DFT results

Compound; Symmetry; Theory; Average of the 15 shortest interatomic distances from the Sc site [Å]
Mg3Sc2Co2; C2/m; DFT (PBEsol); 3.102